compound & symmetry & method & remark & highest zone-center phonon frequency [cm⁻¹] \\
\hline
Pb2Ge3SeTe4 & Imm2 & PBEsol & without LO-TO splitting & 158 \\